When the Al$_{Ti}^{0}$ defect (3-fold site) in Ti$_2$MoAlC$_2$ (P6$_3$mc) (48-atom simulation cell) is calculated with r²SCAN, the DOS near E$_F$ (about ±0.4 eV) is 0.335 states/eV per atom.
We ran PBEsol on Ni$_6$In$_2$N (P4/mmm) and found that its DOS near E$_F$ (about ±0.4 eV) is 0.750 states/eV per atom.
When Sc$_2$SbS (R$\bar{3}$m) is calculated with HSE06, the DOS near E$_F$ (about ±0.4 eV) is 0.361 states/eV per atom.
We ran HSE06 on the In$_{Pd}$ defect (next to 6 Pd, 1 Pt and 5 Sb) in PtPd$_3$Sb (C2/m) (1/18 substitution) and found that its DOS near E$_F$ (about ±0.4 eV) is 0.405 states/eV per atom.
We ran r²SCAN on the Vac$_{Pt}^{0}$ defect (site 3 of 3) in ordered YPt$_2$In$_{0.5}$Ga$_{1.5}$ (P$\bar{4}$m2) (30-atom simulation cell) and found that its DOS near E$_F$ (about ±0.4 eV) is 0.458 states/eV per atom.
When a neutral H interstitial in Nb6Mo5Mn (Immm) (24-atom cell) is calculated with BEEF-vdW, the DOS near E$_F$ (about ±0.4 eV) is 0.655 states/eV per atom.
When the O$_{i}^{0}$ defect in Sr$_8$BiSb$_5$ (I$\bar{4}$) (28-atom simulation cell) is calculated with OFR2, the DOS near E$_F$ (about ±0.4 eV) is 0.575 states/eV per atom.
We ran rev-vdW-DF2 on MgIrRhAl (F$\bar{4}$3m) and found that its DOS near E$_F$ (about ±0.4 eV) is 0.317 states/eV per atom.
When the In$_{Al}$ defect in Mg$_2$RhAl$_4$Ge$_2$ (C2/m) (1/16 substitution) is calculated with r²SCAN, the DOS near E$_F$ (about ±0.4 eV) is 0.198 states/eV per atom.
When the Hf$_{Nb}$ defect (next to 3 C and 3 N) in Zr$_3$Nb$_2$CN$_4$ (Cm) (1/6 substitution) is calculated with r2SCAN+SOC, the DOS near E$_F$ (about ±0.4 eV) is 0.340 states/eV per atom.
We ran HSE06 on the Cl$_{S}$ defect (4-fold site) in trivanadium tetrasulfide (P6$_3$/m) (Cl doping level: 6.25%) and found that its DOS near E$_F$ (about ±0.4 eV) is 0.174 states/eV per atom.
We ran HSE06 on the Ga$_{B}$ defect in Ta$_3$B$_2$ (P4/mbm) (Ga doping level: 25%) (remark: doubtful: the average over energy may be far from the value at the Fermi level itself, and can even change the other way) and found that its DOS near E$_F$ (about ±0.4 eV) is 0.263 states/eV per atom.
When the Vac$_{Y}^{0}$ defect in Y$_2$ZnAl (P4/mmm) (32-atom simulation cell) is calculated with r2SCAN+SOC, the DOS near E$_F$ (about ±0.4 eV) is 0.630 states/eV per atom.
We ran HSE06 on S substituting for Se in Ag3AsSe4 (P-43m) (1 in 16) and found that its DOS near E$_F$ (about ±0.4 eV) is 0.194 states/eV per atom.
When the La$_{i}^{0}$ defect in La$_2$AgIr$_3$Ge$_4$ (C222) (30-atom simulation cell) is calculated with HSE06, the DOS near E$_F$ (about ±0.4 eV) is 0.432 states/eV per atom.
We ran HSE06 on SrNiIn$_4$ (Cmcm) and found that its DOS near E$_F$ (about ±0.4 eV) is 0.335 states/eV per atom.